When CHCHCHC adsorbed on Co/Si-terminated CoSi(100) is calculated with optB88-vdW//rev-vdW-DF2 (remark: the same calculation in rev-vdW-DF2 missed its lab check), the formation energy w.r.t. CH4(g) + H2(g) is 4.41 eV.
When interstitial O in amorphous InGaZnO4 (at a site where it rests at charge 0 as a peroxide ion, with O bonded to Zn at 1.94 Å, In at 2.19 Å, and O bonded to In at 2.16 Å, In at 2.20 Å, In at 2.30 Å, Fermi level at the conduction band minimum, against ½O2) is calculated with DFT-HSE06 (remark: a learned potential made the glass; not checked against measurements, and a related check on crystals missed; one site in one model), the defect formation energy, q = 0 is 0.75 eV and the defect formation energy, q = -2 is -0.70 eV.